Calculated properties

r2SCAN run on BaBiO2F in No. 11 finished: barium electric field gradient (V_zz) = 11.5 ×10²¹ V/m², η_Q(Ba) = 0.38, absolute value of the nuclear quadrupole coupling constant of barium = 65.6 MHz, highest Ba NQR frequency = 33.6 MHz, bismuth electric field gradient (V_zz) = -60.3 ×10²¹ V/m², η_Q(Bi) = 0.74
r2SCAN+rVV10 run on KTlReBr6 in No. 163 finished: rhenium electric field gradient (V_zz) = -0.152 ×10²¹ V/m², η_Q(Re) = 0.00, absolute value of the nuclear quadrupole coupling constant of rhenium = 7.11 MHz, highest Re NQR frequency = 2.13 MHz, bromine electric field gradient (V_zz) = 33.9 ×10²¹ V/m², η_Q(Br) = 0.17
r2SCAN run on Pb3Ga3Ge2SbO14 in P321 finished: germanium electric field gradient (V_zz) = -6.02 ×10²¹ V/m², η_Q(Ge) = 0.00, absolute value of the nuclear quadrupole coupling constant of germanium = 28.5 MHz, highest Ge NQR frequency = 4.75 MHz, antimony electric field gradient (V_zz) = -3.74 ×10²¹ V/m², η_Q(Sb) = 0.00
r2SCAN run on SrTaAsO6 in No. 149 finished: oxygen electric field gradient (V_zz) = 8.60 ×10²¹ V/m², η_Q(O) = 0.25, absolute value of the nuclear quadrupole coupling constant of oxygen = 5.32 MHz, highest O NQR frequency = 1.58 MHz
r2SCAN run on Sc4Si3 in I-43d finished: scandium electric field gradient (V_zz) = -0.35 ×10²¹ V/m², η_Q(Sc) = 0.00, absolute value of the nuclear quadrupole coupling constant of scandium = 1.86 MHz, highest Sc NQR frequency = 0.399 MHz, silicon electric field gradient (V_zz) = 2.08 ×10²¹ V/m², η_Q(Si) = 0.00
r2SCAN+U run on Na3MnCl6 in P21/c finished: manganese electric field gradient (V_zz) = -4.12 ×10²¹ V/m², η_Q(Mn) = 0.11, absolute value of the nuclear quadrupole coupling constant of manganese = 32.8 MHz, highest Mn NQR frequency = 9.83 MHz
r2SCAN run on HfAg2Zn3 in P6/mmm finished: hafnium electric field gradient (V_zz) = 16.8 ×10²¹ V/m², η_Q(Hf) = 0.00, absolute value of the nuclear quadrupole coupling constant of hafnium = 1368 MHz, highest Hf NQR frequency = 293 MHz, silver electric field gradient (V_zz) = -3.81 ×10²¹ V/m², η_Q(Ag) = 0.00
r2SCAN run on La3CoPd in No. 14 finished: cobalt electric field gradient (V_zz) = 7.41 ×10²¹ V/m², η_Q(Co) = 0.93, absolute value of the nuclear quadrupole coupling constant of cobalt = 75.3 MHz, highest Co NQR frequency = 14.6 MHz, palladium electric field gradient (V_zz) = -10.5 ×10²¹ V/m², η_Q(Pd) = 0.94
r2SCAN+rVV10 run on AgSnAsTe3 in No. 11 finished: silver electric field gradient (V_zz) = -3.59 ×10²¹ V/m², η_Q(Ag) = 0.40, tin electric field gradient (V_zz) = 7.52 ×10²¹ V/m², η_Q(Sn) = 0.07, arsenic electric field gradient (V_zz) = -3.58 ×10²¹ V/m², η_Q(As) = 0.63
r2SCAN run on Hf2NbSn in No. 123 finished: hafnium electric field gradient (V_zz) = -2.26 ×10²¹ V/m², η_Q(Hf) = 0.00, absolute value of the nuclear quadrupole coupling constant of hafnium = 184 MHz, highest Hf NQR frequency = 39.4 MHz, niobium electric field gradient (V_zz) = 11.0 ×10²¹ V/m², η_Q(Nb) = 0.00
r2SCAN run on BaAgSi in No. 71 finished: silicon electric field gradient (V_zz) = 1.21 ×10²¹ V/m², η_Q(Si) = 0.41
r2SCAN+rVV10 run on LaAc5P6 in No. 12 finished: lanthanum electric field gradient (V_zz) = -0.144 ×10²¹ V/m², η_Q(La) = 0.65, absolute value of the nuclear quadrupole coupling constant of lanthanum = 0.715 MHz, highest La NQR frequency = 0.147 MHz
r2SCAN run on CuPt-ordered In0.5Ga0.5P in No. 160 finished: indium electric field gradient (V_zz) = 0.70 ×10²¹ V/m², η_Q(In) = 0.00, absolute value of the nuclear quadrupole coupling constant of indium = 13.0 MHz, highest In NQR frequency = 2.17 MHz, gallium electric field gradient (V_zz) = -1.43 ×10²¹ V/m², η_Q(Ga) = 0.00
r2SCAN+rVV10 run on YInTe2 in No. 156 finished: yttrium electric field gradient (V_zz) = 0.189 ×10²¹ V/m², η_Q(Y) = 0.00, indium electric field gradient (V_zz) = -5.23 ×10²¹ V/m², η_Q(In) = 0.00, absolute value of the nuclear quadrupole coupling constant of indium = 97.7 MHz, highest In NQR frequency = 16.3 MHz
r2SCAN run on BaCuZnGa2 in I-4m2 finished: barium electric field gradient (V_zz) = 0.66 ×10²¹ V/m², η_Q(Ba) = 0.00, absolute value of the nuclear quadrupole coupling constant of barium = 3.76 MHz, highest Ba NQR frequency = 1.88 MHz, copper electric field gradient (V_zz) = 1.54 ×10²¹ V/m², η_Q(Cu) = 0.00
r2SCAN run on Y2W4Ni3C3 in No. 15 finished: yttrium electric field gradient (V_zz) = 9.71 ×10²¹ V/m², η_Q(Y) = 0.29
r2SCAN run on LaGdCu2O2S2 in No. 99 finished: lanthanum electric field gradient (V_zz) = 3.53 ×10²¹ V/m², η_Q(La) = 0.00, absolute value of the nuclear quadrupole coupling constant of lanthanum = 17.6 MHz, highest La NQR frequency = 3.77 MHz, gadolinium electric field gradient (V_zz) = 14.8 ×10²¹ V/m², η_Q(Gd) = 0.00
r2SCAN run on HfMnAl2 in No. 123 finished: hafnium electric field gradient (V_zz) = 9.62 ×10²¹ V/m², η_Q(Hf) = 0.30, absolute value of the nuclear quadrupole coupling constant of hafnium = 784 MHz, highest Hf NQR frequency = 166 MHz, manganese electric field gradient (V_zz) = 6.36 ×10²¹ V/m², η_Q(Mn) = 0.07
r2SCAN run on CaMg2Zn2In2 in R-3m finished: indium electric field gradient (V_zz) = 2.70 ×10²¹ V/m², η_Q(In) = 0.00, absolute value of the nuclear quadrupole coupling constant of indium = 50.4 MHz, highest In NQR frequency = 8.41 MHz
r2SCAN run on TaRuAs in No. 62 finished: tantalum electric field gradient (V_zz) = -13.7 ×10²¹ V/m², η_Q(Ta) = 0.46, absolute value of the nuclear quadrupole coupling constant of tantalum = 1048 MHz, highest Ta NQR frequency = 220 MHz, ruthenium electric field gradient (V_zz) = 0.67 ×10²¹ V/m², η_Q(Ru) = 0.96
r2SCAN run on La3Zn4In4 in Immm finished: indium electric field gradient (V_zz) = -3.42 ×10²¹ V/m², η_Q(In) = 0.37, absolute value of the nuclear quadrupole coupling constant of indium = 63.8 MHz, highest In NQR frequency = 10.5 MHz
r2SCAN+rVV10 run on Fr2CrS2 in No. 72 finished: francium electric field gradient (V_zz) = -12.6 ×10²¹ V/m², η_Q(Fr) = 0.50, chromium electric field gradient (V_zz) = -3.34 ×10²¹ V/m², η_Q(Cr) = 0.37, absolute value of the nuclear quadrupole coupling constant of chromium = 12.1 MHz, highest Cr NQR frequency = 6.20 MHz
r2SCAN run on Cu2BeGeSe4 in No. 121 finished: selenium electric field gradient (V_zz) = 30.9 ×10²¹ V/m², η_Q(Se) = 0.40
r2SCAN run on rubidium tetraperoxotantalate in No. 121 finished: tantalum electric field gradient (V_zz) = -27.4 ×10²¹ V/m², η_Q(Ta) = 0.00, absolute value of the nuclear quadrupole coupling constant of tantalum = 2097 MHz, highest Ta NQR frequency = 449 MHz